{"formula": "underdense amorphous InGaZnO4 of density 5.53 g/cm³", "case": "Zn atom (neighbours O at 1.89 and 1.98 Å; H at 1.69 and 1.73 Å; nearest metal Zn at 2.95 Å; 1.69 Å from the defect) at an O vacancy holding two H (charge 0; as two H on metals; the missing O was bonded to 1 Ga and 2 Zn; nearest metals Zn at 1.7 Å, Ga at 2.2 Å, Zn at 2.6 Å, Zn at 3.3 Å and Ga at 3.7 Å)", "xc": "HSE06 ΔSCF on r2SCAN geometries", "remark": "not checked against measurements; a learned potential made the glass; includes a lasting rearrangement of the glass", "core-level Zn 2p binding-energy shift (relative to its element's mean in the defect-free film) [eV]": 0.08}